Simulation summary

With DFT-LDA, we obtain for GeO₈Si₂Zr [Cm] a direction-averaged hole mass mh (harmonic mean) of 2.555 m₀.
Calculations on Ba₂LaO₆Ta [R3̄] (under uniaxial strain of +0.75% in the [11̄00] direction) with r2SCAN meta-GGA (remark: doubtful) yield an average electron effective mass of 0.77 m₀.
Calculations on CoMo [Pmma] with HSE06 hybrid DFT yield an average volume per atom of 12.4 Å³ per atom.
Calculations on Y3AlO6 [R3] (at 6 GPa) with r2SCAN meta-GGA (remark: doubtful) yield a direction-averaged hole mass mh (harmonic mean) of 2.180 m₀.
With MACE-MPA-0 (machine-learned potential), we obtain for CdPrRbSe₃ [Cmcm] (remark: without LO-TO splitting) a maximum zone-center phonon frequency (no LO-TO splitting) of 192 cm⁻¹.
Calculations on GeHfSiTi [P2₁/m] ((001) biaxial strain, ε∥ = +2.4%, ε⊥ = 0) with GGA-PBEsol yield an electronic density of states near the Fermi level (within about 0.2 eV) of 0.400 states/eV per atom, an E_strain of 18.98 meV/atom and a mean in-plane stress (negative in compression) of 7.504 GPa.
With r2SCAN meta-GGA, we obtain for Ca2MgHgSb4 [I-4m2] (on the lattice of Ca2MgHgAs4) a mean nearest-neighbour distance of 2.912 angstrom and an average Sb-site bond length (first coordination sphere) of 2.967 angstrom.
With HSE06 hybrid DFT, we obtain for Te₃Zr [P4/mmm] (remark: doubtful: it includes the strain energy of another functional's geometry) an E_form of -0.10 eV per atom.
Calculations on BLiSe₂ [I4̄2d] with GGA-PBEsol (remark: without LO-TO splitting) yield a maximum zone-center phonon frequency (no LO-TO splitting) of 614 cm⁻¹.
Calculations on Pd₃Y₂Zn [P4/mmm] (+2% biaxial strain parallel to (001)) with SG4 yield an average volume per atom of 18.8 Å³ per atom.
With GGA-PBEsol, we obtain for FeIr₂V [Pmmm] a magnetic moment of 0.52 μB per atom.
Calculations on HfZr2TiTe8 [P2/m] (at 2 GPa) with r2SCAN+D3(BJ) yield a length of lattice vector a of 6.704 angstrom, a b-axis length of 3.875 angstrom, a lattice parameter c of 12.96 angstrom, a calculated density of 7.054 g/cc, a mean nearest-neighbour distance of 2.830 angstrom and a shortest bond length from Hf to its first coordination sphere of 2.841 angstrom.
With DFT-LDA, we obtain for C2H6Br5SeTa [Cmc21] a theoretical band gap Eg of 1.86 eV.
With r2SCAN+D3(BJ), we obtain for CuO₃Si [Pmma] (-0.8% biaxial strain parallel to (001)) (remark: not the ground state) a first-shell Si bond distance (max.) of 1.658 angstrom and a lattice strain perpendicular to the (001) planes of 1.030 %.
Calculations on Ga₇InSe₅Te₃ [P3m1] (-3% biaxial strain parallel to (0001)) with r2SCAN+D3(BJ) yield an average volume per atom of 26.0 Å³ per atom.
Calculations on HfZrSnS3Se3 [Cm] with PBE0 yield a theoretical lowest direct bandgap of 2.234 eV and a median ħω of optical transitions of 5.878 eV.